First-principles data

C4CrTa3 [Pm-3m] by r2SCAN -> formation energy per atom -0.51 eV per atom
Al3Cu2NiRhZn [R3m] by r2SCAN -> formation energy per atom -0.53 eV per atom
Cs2LaNO11Th5 [P-3m1] by HSE06 -> formation energy per atom -3.29 eV per atom
Al7Cu3O12 [P-31m] by r2SCAN -> formation energy per atom -2.70 eV per atom
S4SiTh [I41/amd] by r2SCAN -> formation energy per atom -1.49 eV per atom
Al7Cu17Zr6 [Fm-3m] by r2SCAN -> formation energy per atom -0.35 eV per atom
Sb4Te2Y [R-3m] by r2SCAN+D4 -> formation energy per atom -0.57 eV per atom
Pt3CuAg5 [Imm2] by r2SCAN+rVV10 -> formation energy per atom 0.00 eV per atom
I6Li3Sc [P31m] by r2SCAN -> formation energy per atom -1.34 eV per atom
Au2Ir3KOsSc4Zr [P4mm] by PBEsol -> formation energy per atom -0.73 eV per atom
Ge3Nb3O14 [P-1] by r2SCAN -> formation energy per atom -2.21 eV per atom
MgHg3S4 [I-42m] by r2SCAN -> formation energy per atom -0.56 eV per atom
O4Pb2Th [I4/mmm] by r2SCAN+rVV10 -> formation energy per atom -2.51 eV per atom
CMn2 [P-31m] by r2SCAN -> formation energy per atom -0.04 eV per atom
Ca24O32PdSn3 [Pm-3m] by r2SCANh -> formation energy per atom -2.91 eV per atom
Ca5O8Y2 [Immm] by r2SCAN -> formation energy per atom -3.34 eV per atom
AlHfN4Ta [P21/c] by r2SCAN -> formation energy per atom -1.47 eV per atom
ZnSiN2 (zinc silicon nitride) [P-42c] by HSE06 -> formation energy per atom -0.81 eV per atom
CdNa2Se4Si [Pc] by r2SCAN -> formation energy per atom -0.93 eV per atom
C9Hf3SbTlZr7 [P3m1] by r2SCAN -> formation energy per atom -0.92 eV per atom
Hg3K4MoS8 [P2] by r2SCAN+rVV10 -> formation energy per atom -0.81 eV per atom
Cu2O5Si2 [I422] by r2SCAN+U+rVV10 -> formation energy per atom -2.14 eV per atom
LiBa3Cu2Se2SF3 [Pmmn] by HSE06 -> formation energy per atom -2.38 eV per atom
O32PdSn8Zn15 [C2/m] by r2SCANh -> formation energy per atom -1.67 eV per atom